{"compound": "YbCs2Cl4", "space_group": "I4/mmm, #139", "method": "HSE", "calculated Eg^dir [eV]": 2.77}